According to PBEsol, the silver gold oxide AgAuO (space group Cmme, #67) (+1.6% uniaxial strain parallel to [100]) has a calculated Eg of 0.42 eV.

According to PBEsol, the hafnium titanium oxide Hf₃TiO₈ (space group P-4m2, #115) has a lowest q = 0 optical phonon frequency ν_opt (minus sign if imaginary) of -162.2 cm-1, a relative permittivity εr (electronic contribution, averaged over directions) of 5.963, a n∞ (orientational average) of 2.442 and a birefringence Δn (ne − no) of -0.220.

At the MEAM (force field) level, TiAl (titanium aluminide) (space group P-6m2, #187) (4 GPa) shows a cell volume per atom of 16.3 Å³/atom.

According to LDA, HfTe₂ (hafnium ditelluride) (space group P-3m1, #164) has a N(E) within ~0.2 eV of EF of 0.293 states/eV per atom.

At the MACE-MPA-0 (machine-learned potential) level, the Fe-Co-Pt compound Fe₂CoPt (space group Amm2, #38) (-1.5% uniaxial strain parallel to [001]) shows a cell volume per atom of 12.9 Å³/atom.

According to PBEsol, Pb₂ZrTiO₆ (PZT 50/50) (space group P4mm, #99) (-1.2% equibiaxial strain in (100)) has a cell volume per atom of 13.2 Å³/atom.

According to PBEsol, LuZr (space group Cm) (-2.4% uniaxial strain along [010], other dimensions held) has an average nearest-neighbor distance of 3.144 Å, a min. Zr–1NN distance of 3.119 Å and a maximum first-shell bond length around zirconium of 3.355 Å.

According to PBEsol, La2CuS4 (space group I4/mmm) has an E_form of -1.61 eV per atom.

At the LDA level, the Ni-Ga-Al compound Ni₉GaAl₂ (space group P4/mmm, #123) (+1% uniaxial strain parallel to [100]) shows a magnetic moment per atom of 0.08 Bohr magnetons per atom.

At the PET-MAD-S 1.6 (machine-learned potential) level, a 2D sheet of SnSe₂ (tin(IV) selenide) shows a lowest q = 0 optical phonon frequency ν_opt (minus sign if imaginary) of 106.3 cm-1.

According to PBE, BaCa2Sb2 (space group P-3m1) has an E_form of -1.08 eV per atom.

According to HSE06, a sheet of InSe (-1% biaxial strain in its plane) has an ionization potential of 6.50 eV.

According to HSE06@PBE, B2S2Te (space group I41md) has a calculated Eg of 2.69 eV.

At the r²SCAN+rVV10 level, a sheet of Bi2S3 shows an E_vac − E_CBM of 5.34 eV.

At the GFN1-xTB (tight binding) level, In4SbAs3 (space group P-43m) shows a cell volume per atom of 29.7 Å³/atom.

At the HSE06@PBE level, the gallium aluminum selenide Ga₅Al₃Se₈ (space group P3m1, #156) (strained +2.25% in shear between [1-100] and [0001]) shows a calculated Eg of 1.59 eV.

According to rev-vdW-DF2, MoSeTe (space group P-6m2, #187) has a length of lattice vector a of 3.415 Å, a unit cell dimension c of 13.54 Å, a density ρ of 7.345 g/cm^3, an average nearest-neighbor distance of 2.638 Å, a min. Te–1NN distance of 2.712 Å and a maximum first-shell bond length around tellurium of 2.712 Å.

In experiments on K3Sb (P63/mmc), the band gap is 1.1 eV (hexagonal, n-type photocathode). According to HSE06, hexagonal potassium antimonide has a calculated Eg of 0.96 eV.

According to PBE+D3(BJ), In₅PAs₄ (space group I-4, #82) has a cell volume per atom of 27.9 Å³/atom.

According to GFN1-xTB (tight binding), wurtzite SiGe (space group P6₃mc, #186) has a calculated minimum direct band gap of 1.050 eV.

At the PBEsol level, the Fe-Co-Pt compound FeCo₂Pt (space group Pmm2, #25) shows a length of lattice vector a of 2.627 Å, a unit-cell edge length b of 4.139 Å, a unit cell dimension c of 4.391 Å, a density ρ of 12.83 g/cm^3, an average nearest-neighbor distance of 2.506 Å and a min. Fe–1NN distance of 2.470 Å.

According to PBE, the Fe-Ni compound Fe₅Ni (space group P-3m1, #164) has a N(E) within ~0.2 eV of EF of 1.053 states/eV per atom, a spin polarisation in the vicinity of the Fermi level of -60.91 % and a largest atomic spin magnetic moment of 2.556 μ_B.

At the PBE+U level, the potassium sodium manganese oxide K₂Na₄MnO₅ (space group Cmcm, #63) shows a largest atomic spin magnetic moment of 3.150 μ_B.

At the PBEsol level, Mg3ZnO4 (space group Pm-3m) shows a calculated minimum direct band gap of 3.357 eV.